crystal	space group	case	theory	remark	result
hafnium zirconate	Pc, no. 7	nearest-neighbor V_O–V_O pair, polar orthorhombic phase, Hf and Zr in alternate (001) planes, charge -2, on the O site with 2 Hf at 2.04 to 2.13 Å and 1 Zr at 2.17 Å and the O site with 2 Hf at 2.13 to 2.25 Å and 2 Zr at 2.13 to 2.26 Å, atom: Zr with 7 O at 2.05 to 2.82 Å, 1.7 Å from the defect	DFT (r2SCAN)	the vacancy's electrons may be shared out unevenly	QTAIM atomic charge of Zr in the ground state 1.77 e
alpha-quartz silicon(IV) oxide	P3_221, no. 154	nearest-neighbor V_Si–Zr_Si pair, charge 0, atom: Zr with 6 O at 1.91 to 2.79 Å, part of the defect	DFT (r2SCAN)	-	QTAIM atomic charge of Zr in the ground state 2.68 e
hydroxylated monoclinic ZrO2(-111), with 4.5 bridging OH per nm²	-	surface Zr atom (bonded to 6 O, and to Cl of the adsorbate; 1.6 Å below the adsorbate-free surface's top heavy atom; one of 2 alike) beside the adsorbed product of the step O-H* + SiCl4 → O-SiCl3* + HCl, coverage 0.75 per nm²	r2SCAN on r2SCAN+rVV10 geometries	the product may have lower forms	Q_Bader of Zr (ground state) 2.63 e; Bader charge on Zr in the core-hole state, including the charge of the hole 2.68 e; peak-to-peak variation of the initial-state zirconium 3d5/2 shift among like atoms 0.34 eV
GaAs	F-43m	Zr on Ga's site at the intrinsic stacking fault on (111), charge +1	r2SCAN (VASP)	-	Bader charge of Zr at the site nearest the fault plane 1.7 e; d_min(Zr–As) at the site closest to the fault plane 2.597 angstrom; distance of the Zr atom from its nominal position when occupying the site nearest the fault plane 0.06 angstrom; Q_Bader(Zr), far from the fault 1.7 e; shortest Zr–As bond length far from the fault 2.593 angstrom; distance of the Zr atom from its ideal site in the bulk-like region far from the fault 0.01 angstrom
bare TiN(100) surface	-	Zr atom (bonded to 4 N, and to N of the surface) of intact adsorbed Zr(NMe2)4, adsorbed at an areal density of 0.86/nm²	r2SCAN on r2SCAN+rVV10 geometries	-	Q_Bader of Zr (ground state) 2.25 e; Bader charge on Zr in the core-hole state, including the charge of the hole 1.91 e; increase in the adsorbate's Bader electron population with the core hole (an overestimate of the charge transfer) 1.10
clean Ir(111) surface	-	Zr atom (in C9H17N2Zr; bonded to 2 N and 5 C, and to 3 Ir of the surface) of reacted ZrCp(NMe2)3 (split into C9H17N2Zr (on Ir) and C2H6N (on Ir)), adsorbed at an areal density of 0.98/nm²	r2SCAN on r2SCAN+rVV10 geometries	other products may be lower	Q_Bader of Zr (ground state) 2.05 e; Bader charge on Zr in the core-hole state, including the charge of the hole 1.74 e; increase in the adsorbate's Bader electron population with the core hole (an overestimate of the charge transfer) 1.10
lone zirconium adatom on suspended monolayer 1H-WS2 with one W and three of its coordinating S atoms missing, cut from the upper surface	-	adsorption from the upper side, relaxed	r2SCAN+rVV10	-	atoms-in-molecules (AIM) charge on Zr 1.61 e; μ_Zr (Hirshfeld) 0.29 Bohr magnetons; net spin moment 2 Bohr magnetons; closest Zr–S distance 2.46 angstrom; closest Zr–W distance 3.12 angstrom
orthorhombic Hf0.5Zr0.5O2 between TiN(111) electrodes with 5.6 more O per nm²	-	Zr atom (bonded to 8 O at 2.12 to 2.36 Å; 5.0 Å into the orthorhombic Hf0.5Zr0.5O2 from the electrode's outer plane that the polarization points towards) in a stack	DFT (r2SCAN)	one small model of the interface; the oxide has a head-to-head domain wall	topological (Bader) charge of Zr in the ground state 2.66 e